| crystal | case | functional | remark | mean bond length from W to the ligand's phosphoryl O [Å] | mean bond length from W to oxo [Å] | mean bond length from W to hydroxide [Å] | mean bond length from W to water [Å] | number of hydrogen bonds donated to the outer waters | number of hydrogen bonds accepted from the outer waters |
|---|---|---|---|---|---|---|---|---|---|
| [WO(H2PO4)(OH)2(H2O)2] (solvent: water) | octahedral, doublet, ligand bound by 1 phosphoryl O, protonated at phosphoryl O ×2; ligand, in any protonation state: phosphate | B3LYP-D4/C-PCM with 12 explicit outer waters | a structure keeps a stray imaginary mode | 2.078 | 1.729 | 1.966 | 2.211 | 6 | 5 |